Computed values

When RaSb2O6 in P-31m (+3% biaxial strain in the (0001) plane) is calculated with r2SCAN meta-GGA, the elastic strain energy is 22.93 meV atom⁻¹ and the mean in-plane normal stress in the tension-positive convention is 7.362 GPa.
We ran DFT (PBEsol) on TcPdO₄ in P2₁/c (remark: doubtful: a missing or small moment may come from starting with too little spin, or none) and found that its DOS near E_F (about ±0.4 eV) is 0.537 states/eV per atom.